zinc-blende BP, (110)-oriented surface, film 8.0 angstroms in thickness / PBE / E_surf: 1.97 J m-2
CoCu2 (P-3m1), (0001) surface, 19.0 Å film / PBE / E_surf: 1.42 J m-2
CuS₂ (Pnnm), (100)-oriented surface, film 9.4 angstroms in thickness / PBE / E_surf: 0.41 J m-2
CdZn₄S₅ (R3m), (112̄0)-oriented surface, film 3.8 angstroms in thickness / PET-OMAD-S+D3(BJ) (machine-learned potential) / E_surf: 0.62 J m-2
CdZn₂Te₃ (P3m1), (112̄0)-oriented surface, film 8.7 angstroms in thickness / LDA / E_surf: 0.36 J m-2
L10 MnGa, (101)-oriented surface, film 10.9 angstroms in thickness / PBE / E_surf: 1.28 J m-2
MgTa2O6 (P42/mnm), (001) surface, 18.4 Å film / MACE-MPA-0 (machine-learned potential) / E_surf: 1.77 J m-2
Ta2WMo2 (C2/m), (100) surface, 13.0 Å film / PET-OMAD-S (machine-learned potential) / E_surf: 3.11 J m-2
In₂GaSb₃ (Imm2), (010)-oriented surface, film 13.5 angstroms in thickness / PBEsol / E_surf: 0.48 J m-2
WMoSi4 (C2/m), (110) surface, 11.8 Å film / AM05 (remark: doubtful: it includes the strain energy of another functional's geometry) / E_surf: 2.60 J m-2
Ga₂AlAs₃ (P3m1), (112̄0)-oriented surface, film 6.0 angstroms in thickness / PBE+D3 (remark: doubtful: it includes the strain energy of another functional's geometry) / E_surf: 0.84 J m-2
GaAlP₂ (P3m1), (112̄0)-oriented surface, film 7.7 angstroms in thickness / optB88-vdW (remark: doubtful: it includes the strain energy of another functional's geometry) / E_surf: 0.95 J m-2
SiC (P3m1), (112̄0)-oriented surface, film 4.6 angstroms in thickness / PBE (remark: doubtful: it includes the strain energy of another functional's geometry) / E_surf: 2.49 J m-2; vs experiment: SiC (phase not stated): mean surface energy 2.8 J/m² (ceramic)
Ga2AlP2As (I-4m2), (100) surface, 7.8 Å film / CHGNet 0.3.0 (machine-learned potential) / E_surf: 0.39 J m-2
Al5As4Sb (I-4m2), (100) surface, 8.2 Å film / PBEsol / E_surf: 0.74 J m-2
monoclinic NaOH, (010)-oriented surface, film 8.4 angstroms in thickness / r2SCAN (remark: doubtful: it includes the strain energy of another functional's geometry) / E_surf: 0.51 J m-2
Hf₂TaC₃ (I4/mmm), (001)-oriented surface, film 13.7 angstroms in thickness / PBEsol (remark: doubtful: it includes the strain energy of another functional's geometry) / E_surf: 1.92 J m-2
AuCu I, (110)-oriented surface, film 4.0 angstroms in thickness / PBE / E_surf: 1.09 J m-2
K₂PtS₂ (Immm), (010)-oriented surface, film 13.7 angstroms in thickness / LAK (remark: doubtful: it includes the strain energy of another functional's geometry) / E_surf: 0.65 J m-2
double perovskite LiLa₂TaO₆, (010)-oriented surface, film 11.5 angstroms in thickness / PBEsol / E_surf: 1.09 J m-2
rutile SnO₂ (P4₂/mnm), (001)-oriented surface, film 8.0 angstroms in thickness / r2SCAN (remark: doubtful: it includes the strain energy of another functional's geometry) / E_surf: 2.31 J m-2
NiCuZn₂ (P4/mmm), (110)-oriented surface, film 3.8 angstroms in thickness / MACE-MPA-0 (machine-learned potential) / E_surf: 1.25 J m-2
wurtzite InAs, (101̄0)-oriented surface, film 11.2 angstroms in thickness / PBEsol / E_surf: 0.47 J m-2; vs experiment: InAs (F-43m): surface energy 0.43 J/m² (single crystal, (110) face, indentation)
Ga2NAs (P3m1), (11-20) surface, 7.1 Å film / r²SCAN+rVV10 (remark: doubtful: it includes the strain energy of another functional's geometry) / E_surf: 0.27 J m-2
C₃Si (R3m), (112̄0)-oriented surface, film 8.5 angstroms in thickness / Tersoff (force field) / E_surf: 0.77 J m-2
PtNiSi (F-43m), (110) surface, 5.8 Å film / PBEsol / E_surf: 1.71 J m-2
ferroelectric LiNbO₃ (R3c), (112̄0)-oriented surface, film 5.1 angstroms in thickness / SevenNet-l3i5 (machine-learned potential) / E_surf: 0.75 J m-2
MnFe2 (Fmmm), (001) surface, 17.8 Å film / PBEsol / E_surf: 2.91 J m-2
wurtzite CdTe, (112̄0)-oriented surface, film 4.7 angstroms in thickness / PBEsol+D3(BJ) / E_surf: 0.44 J m-2
AgCuNiSn (F4̄3m), (110)-oriented surface, film 6.7 angstroms in thickness / r2SCAN / E_surf: 1.05 J m-2
AlBN₂ (R3m), (112̄0)-oriented surface, film 4.3 angstroms in thickness / LDA (remark: doubtful: it includes the strain energy of another functional's geometry) / E_surf: 2.27 J m-2
Ga3P2As (P3m1), (11-20) surface, 7.9 Å film / MACE-MPA-0 (machine-learned potential) / E_surf: 0.65 J m-2